DFT results

(100) ZnIn5Ga4 surface (C2/m), 8.4 Å film
functional: DFT-PBEsol
remark: doubtful
density of states within about 0.2 eV of the Fermi level: 0.473 states/eV per atom